Simulation summary

compound  system  functional  remark  result
initially bare m-HfO2(-111) after adsorption of 3.1 HBr/nm²  1.31 nm² supercell  r2SCAN+rVV10  a rebuilt layer, which a real surface needn't reach  avg. Bader partial charge, added H on 1 O 0.61 e; mean H-O bond length for added H bonded to 1 O 0.972 Å
rearranged configuration of the OH-covered amorphous SiO2 surface after exchange of 4.1 OH groups per nm² for Cl  1.45 nm² supercell  r2SCAN+rVV10  a rebuilt layer, which a real surface needn't reach; one patch of a glass that a learned potential made  avg. Bader partial charge, added Cl on 1 Si -0.78 e; mean Cl-Si bond length for added Cl bonded to 1 Si 2.017 Å
rearranged NH2- and NH-terminated amorphous Si3N4 surface at an adsorbed HF coverage of 3.4 nm⁻²  1.16 nm² supercell  r2SCAN+rVV10  a rebuilt layer, which a real surface needn't reach; one patch of a glass that a learned potential made  avg. Bader partial charge, added F on 1 Si -0.89 e; mean F-Si bond length for added F bonded to 1 Si 1.610 Å
fluorinated (0001) surface of wurtzite ZnO (initial bridging F coverage 5.6 nm⁻²) at an adsorbed HF coverage of 0.9 nm⁻²  1.08 nm² supercell  r2SCAN+rVV10  a rebuilt layer, which a real surface needn't reach; the polar slab has an unscreened field  avg. Bader partial charge, added H on 1 O 0.59 e; mean H-O bond length for added H bonded to 1 O 0.962 Å